{"formula": "Zn4PdSr2Ge3", "sg": "P-4m2", "xc": "r²SCAN", "density [g/cm³]": 6.36}
{"formula": "Sn4PtRh3Ba2", "sg": "P-4m2", "xc": "r²SCAN", "density [g/cm³]": 8.80}
{"formula": "Zn3AgSr2Si4", "sg": "P-4m2", "xc": "r²SCAN", "density [g/cm³]": 5.08}
{"formula": "PdRh2Ni", "sg": "P4/mmm", "xc": "r²SCAN", "density [g/cm³]": 11.4}
{"formula": "Sc6BiO12", "sg": "R-3", "xc": "r²SCAN", "density [g/cm³]": 4.98}
{"formula": "BaAg2SiO4", "sg": "I-42m", "xc": "r²SCAN", "density [g/cm³]": 6.29}
{"formula": "Cu2Te2Se5", "sg": "C2/m", "xc": "r²SCAN+rVV10", "density [g/cm³]": 5.68}
{"formula": "CoNa5O2S", "sg": "P4/mmm", "xc": "r²SCAN", "density [g/cm³]": 2.39}